the gas-phase dissociative ionization e⁻ + MoCl4(PMe3) → MoCl4 + PMe3⁺ + 2 e⁻ | B2GP-PLYP-D3(BJ)//ωB97X-D3(BJ) (remark: not checked against measurements) | thermochemical threshold energy at 0 K: 9.28 eV
clean a-InGaZnO$_4$ slab, N atom (bonded to 2 C and Si) of intact adsorbed SiH(NMe2)3, surface concentration Γ = 0.86 nm⁻² | HSE06 ΔSCF on r2SCAN+rVV10 geometries (remark: its lab check passed, but had no case like this; one small patch, and a learned potential made the glass; at best metastable, as a reacted form is lower; a bond of the surface opens) | core-level N 1s binding energy (from the vacuum level of the adsorbate-free surface, calibrated to one measured line): 404.22 eV
pristine TiN(100), bis(ethylcyclopentadienyl)ruthenium adsorbed on a full inhibitor layer of aniline (bound by aniline → C6H6N* + ½ H2; 4.5 per nm²), 1.78 nm² surface unit cell | r2SCAN+rVV10 | shortest distance from the molecule's Ru to an inhibitor's H: 3.14 Å | height of the precursor's Ru above the undisturbed layer's top heavy atom: 3.5 Å | net Bader charge of the adsorbed molecule: 0.01 e
Ge-H bond oxidation by aqueous HO$_2$⁻ (SiGe cluster model GeH$_2$(SiH$_3$)-H), microsolvated by 3 additional waters, 1 mol/L etchant, concerted oxidation | LC-ωPBE-D3(BJ)/SMD//B3LYP-D4 (remark: this method missed its lab check; B3LYP-D4 and ωB97M-V disagree, so the saddle may be misplaced; ωB97M-V's barriers for Ge and SiGe are far above those from measured etch rates) | Gibbs energy barrier at 25 °C (largest rise from the reactants or any minimum reached first): 161.0 kJ/mol | log10 of the Eyring rate per bond in s⁻¹ (25 °C, 1 mol/L of etchant): -15.4
gaseous TaCl | PBE0-D3(BJ) (remark: spin-orbit coupling is treated only roughly; a ground state's spin is unsure) | dipole moment: 2.13 D | HOMO energy: -5.50 eV | calculated HOMO-LUMO gap: 2.94 eV | zero-point energy: 2.4 kJ/mol | standard entropy at 298 K: 257 J/(mol K) | harmonic wavenumber of the strongest infrared band: 394 cm-1
bare (0001) face of ruthenium, reaction [C4H8O3P]H* + RuO4 → [C4H8O3P]ORuO2(OH)* at a full inhibitor layer of butylphosphonic acid (bound by BuPO3H2 → PC4H10O3* + ½ H2; 5.7 per nm²), in-plane cell area 1.57 nm², pressure of the gas 10 Pa | transition-state theory on r2SCAN+rVV10 (remark: not checked against measurements; each molecule is taken to wait as the bound ion; the adsorbed precursor is ionized, so this holds only at about one per cell; the reference layer relaxed to a lower form; with estimated vibrations) | Arrhenius activation energy of the reaction from the adsorbed state (250 °C): 1.30 eV | log10 of the prefactor of the reaction from the adsorbed state in s⁻¹ (250 °C): 11.4 | log10 of the rate constant of the reaction from the adsorbed state in s⁻¹ (250 °C): -1.2
Xe–Ta pair (neutral atoms, isolated), lowest electronic state found, classical scattering, repulsive part of the potential, vs. center-of-mass energy | scalar-relativistic ωB97M-V (remark: not checked against measurements) | momentum-transfer cross section (at 100 eV): 6.04 Å² | momentum-transfer cross section (at 300 eV): 3.80 Å² | momentum-transfer cross section (at 1000 eV): 2.14 Å² | momentum-transfer cross section (at 3000 eV): 1.20 Å²
gaseous PtH(CH3)Cl2(CO)2 | ωB97X-D3(BJ) | dipole moment: 2.11 D
bare (111) face of copper, reaction Hf(NMe2)4 → Hf(NMe2)3* + NMe2* (Hf(NMe2)4 = tetrakis(dimethylamido)hafnium) at a full inhibitor layer of hexafluoroacetylacetone (enol) (bound by Hhfac → C5HO2F6* + ½ H2; 2.7 per nm²), less one molecule per cell,, 1.48 nm² surface unit cell | r2SCAN+rVV10 (remark: the inhibitors move aside, over an unknown barrier) | reacting Hf-N distance at the transition state: 3.41 Å | reacting Hf-Cu distance at the transition state: 3.09 Å | reacting N-Cu distance at the transition state: 3.03 Å
a-Si$_3$N$_4$ with an areal density of 4.3 per nm² for NH$_2$ and 4.3 per nm² for NH, reaction N-H* + AlHMe2 → N-AlHMe* + CH4 (AlHMe2 = hydridodimethylaluminium), 1.16 nm² surface unit cell | rev-vdW-DF2//r2SCAN+rVV10 (remark: r2SCAN+rVV10 missed its lab check on barriers; a higher saddle may lie on the way; its edge-sharing tetrahedra may be unusually reactive; one patch of a glass that a learned potential made; the slab has a lower form) | activation barrier (from the adsorbed state): 1.14 eV | transition-state energy (relative to the separated reactants): -0.56 eV
gallium(III) nitride in P6$_3$mc, #186, wurtzite-type, compressed along [2-1-10] with transverse and shear stresses relaxed to zero | DFT (r2SCAN) | transverse strain (perpendicular to the load and to [0001], at 12% compressive strain): 3.7 % | transverse strain (perpendicular to the load and to [0001], at 14% compressive strain): 4.1 %
amorphous oxide with a metal composition of In:Ga:Zn = 5:1:6, Zn atom (bonded to 6 O; to 5 O without the defect; 3.54 Å from the defect) at an O vacancy (charge 0; the missing O was bonded to 2 In, 1 Ga and 1 Zn; nearest metals Ga at 1.6 Å, In at 1.8 Å, Zn at 2.3 Å, In at 2.7 Å and In at 3.5 Å) | DFT (r2SCAN) (remark: such values missed their lab check; a learned potential made the glass) | quadrupole coupling C_Q of ⁶⁷Zn: -22.2 MHz | field-gradient asymmetry η: 0.74